DFT results

- Sc₂Pt₂In₃Ga in Cm: r²SCAN average Bader charge of Sc 1.59 e, average Bader charge of Pt -1.76 e, average Bader charge of In 0.07 e, average Bader charge of Ga 0.11 e
- TlIn₂GaSe₄ in I222: r²SCAN+rVV10 conduction-band density-of-states effective mass 0.41 m₀, 300 K effective density of conduction-band states N_C 6.5e+18 cm⁻³, energy offset of the second conduction band from the first 1.67 eV, hole mass 0.49 m₀, m_h* (DOS) 0.67 m₀, valence band effective density of states N_v at 300 K 1.4e+19 cm⁻³
- FrGeCl₃ in R3m: r²SCAN+rVV10 m_e* 0.58 m₀
- TiIBr in Pmn21: r²SCAN+U+rVV10 shifted to the HSE06 gap refractive index extrapolated to infinite wavelength 2.06, high-frequency dielectric constant ε_∞ 4.26, refractive index n (λ = 589 nm) 2.15, static electronic birefringence 0.097, birefringence (λ = 589 nm) 0.153, direct absorption edge (α = 1 μm⁻¹) 2.75 eV
- TiWAl₆ in P4/mmm: r²SCAN first-neighbor distance r(Al–Al) 2.69 Å, minimum titanium–aluminum bond distance d_min 2.69 Å, minimum tungsten–aluminum bond distance d_min 2.69 Å
- Y₄SnBiN in Cmcm: r²SCAN+rVV10 total DOS at the Fermi energy calculated with SOC 0.42 per eV per atom
- CaGe(BO₃)₂ in R3̄: r²SCAN m_e* 1.30 m₀
- Ag₁₀Ge₄O₁₃ in P1̄: r²SCAN O 2p electron count per atom (filled states) 5.0, occupied O 2p band center relative to the valence band maximum -3.79 eV